polar orthorhombic (Pca21) Hf0.5Zr0.5O2 with Ti on 6.25% of the cation sites, (111) film at +2% biaxial strain, one quasi-random Hf15Zr15Ti2O64 cell
functional: r²SCAN+rVV10
effective coordination number of Ti: 5.5
mean bond length of Ti: 1.985 Å
effective coordination number of Hf: 6.5
mean bond length of Hf: 2.133 Å
effective coordination number of Zr: 6.6
mean bond length of Zr: 2.149 Å

F at the Σ9 (114)[1-10] symmetric tilt grain boundary in bcc Mo, interstitial, 4.75 solute atoms per nm²
functional: PBEsol + Landauer transport
remark: the same calculation in r2SCAN missed its lab check on pure metals' clean boundaries
specific resistance added to the clean boundary's: 0.326 fΩ m²
specific resistance: 1.17 fΩ m²
mean electron reflection probability: 59.7 %
Landauer conductance per area: 0.5113 ×10¹⁵ S/m²

gaseous Sn(iPr)(NMe2)2, name: bis(dimethylamido)(isopropyl)tin
functional: binary-encounter-Bethe (BEB) theory on Hartree-Fock orbitals with an ωB97M-V threshold
remark: not checked against measurements
total electron-impact ionization cross section at 8 eV: 0.255 Å²
total electron-impact ionization cross section at 10 eV: 0.867 Å²
total electron-impact ionization cross section at 12 eV: 1.96 Å²
total electron-impact ionization cross section at 15 eV: 4.28 Å²
total electron-impact ionization cross section at 20 eV: 10.2 Å²
total electron-impact ionization cross section at 30 eV: 19.0 Å²

SiMe3(NMe2) adsorbed on TiN(111), with a full layer of O in the places of the next N, molecular adsorption, coverage 1.08 nm⁻²
functional: vdW-DF2
remark: not checked against measurements; an idealized termination; a bond of the surface opens
adsorption energy (negative if bound): -1.68 eV

amorphous InGaZnO_x (In/Ga/Zn molar ratio 10/1/1), O atom (bonded to 3 In and 1 Zn at 1.96 to 2.25 Å), no defects, quench #2
functional: r2SCAN meta-GGA
remark: such values missed their lab check; a learned potential made the glass
quadrupole coupling C_Q of ¹⁷O: 2.49 MHz
field-gradient asymmetry η: 0.82

W(110)/amorphous HfO2/W(110) with an excess of 6.2 O atoms nm⁻², mean line of the regular W atoms inside the electrode in a stack
functional: LAK ΔSCF on r²SCAN geometries
remark: one small model of the interface; the stack has a lower, rebuilt form
core-level W 4f7/2 binding energy (from the Fermi level, calibrated to one measured line): 31.16 eV

interstitial O in amorphous InGaZnO4 of low density (5.53 g/cm³), at a site where it rests at charge 0 as a peroxide ion, with O bonded to Zn at 1.89 Å, In at 2.10 Å, and O bonded to Ga at 1.88 Å, Zn at 2.13 Å
functional: DD-PBE0
remark: a learned potential made the glass; not checked against measurements, and a related check on crystals missed; a single hole may be bound too weakly; one site in one model; includes a lasting rearrangement of the glass
transition level below conduction band (0/-1): 0.96 eV
transition level below conduction band (-1/-2): 1.70 eV
transition level above valence band (0/-1): 2.55 eV
transition level above valence band (-1/-2): 1.82 eV

dissociative electron attachment to gas-phase Te(NH2)2 forming NH2⁻ and Te(NH2)
functional: CCSD(T)//ωB97X-D3(BJ)
remark: not checked against measurements
thermochemical threshold energy at 0 K: 1.60 eV